Task: estimate the r2SCAN+rVV10 result for the reaction Mg-O-H* + InMe3 → Mg-O-InMe2* + CH4 (next cycle's ligand exchange; following O-H* + MgCp2 → O-Mg(C5H5)* + CpH and then O-Mg(C5H5)* + H2O → O-Mg(OH)* + CpH; the grafted Mg is bonded to two O and one OH of the surface) on α-cristobalite SiO2(101) with 4.9 single silanols per nm² (1.63 nm² cell) (remark: the reference surface relaxed to a lower form; the starting fragment isn't quite the equation's).
Answer: length of the new In-O bond in the product 2.18 Å

Q: What does r2SCAN+rVV10 give for the reaction InMe3 → InMe2* + Me* (dissociative adsorption) on bare wurtzite ZnO(10-10) (1.34 nm² cell)?
A: The length of the new In-O bond in the product is 2.27 Å and the length of the new C-Zn bond in the product is 1.97 Å.